{"formula": "NaAu3Ga4S8", "sg": "P1", "xc": "r²SCANh", "net moment [μB/atom]": 0.00}
{"formula": "HfZrAl6", "sg": "P4/mmm", "xc": "DFT-PBEsol", "density [g/cm³]": 5.24, "energy above competing phases [meV/atom]": 21, "states at Fermi level [per eV per atom]": 0.32}
{"formula": "Li2CuBN2", "sg": "P4_2/mnm", "xc": "r²SCAN+rVV10", "shear modulus [GPa]": 64, "Young's modulus [GPa]": 159}
{"formula": "Mn5Sn7", "sg": "I4mm", "xc": "DFT-r2SCAN", "volume [Å³/atom]": 21.2}
{"formula": "Sb2TeSe2", "sg": "R-3m", "case": "(0001) surface", "xc": "r²SCAN+rVV10", "surface energy [J/m2]": 0.16}
{"formula": "LiMgTa2HO4", "sg": "P-6c2", "xc": "DFT-HSE06", "theoretical band gap [eV]": 2.60}
{"formula": "CsNaSnF6", "sg": "Pbcn", "xc": "DFT-HSE06", "theoretical least direct gap [eV]": 7.84}
{"formula": "AcMgCdAl2", "sg": "P4_2/mmc", "case": "spin-orbit: if heavy", "xc": "the bands' velocities (r²SCAN, with PBEsol's spin-orbit correction)", "plasma energy in r2SCAN, with any correction for spin-orbit coupling [eV]": 3.96}